First-principles data

iridium(IV) selenide (IrSe2) (P-3m1, #164), +2.4% biaxial strain in the (0001) plane by PBE+D3(BJ) (remark: without LO-TO splitting) => top optical phonon 212 cm⁻¹
TaSbO5 (I4mm, #107) by PET-OMat-S+D3(BJ) (machine-learned potential) (remark: without LO-TO splitting) => top optical phonon 1002 cm⁻¹
Zr2Ag (I4/mmm, #139), at 1.5 GPa by rev-vdW-DF2 (remark: without LO-TO splitting) => top optical phonon 199 cm⁻¹
SmO (Fm-3m, #225), at 6 GPa by SevenNet-l3i5 (machine-learned potential) (remark: without LO-TO splitting) => top optical phonon 301 cm⁻¹